1. calcium gallate (CaGa2O4) (P21, No. 4), (101) slab: r2SCAN (remark: perhaps lowered by a distortion) surface energy σ 1.3 J/m^2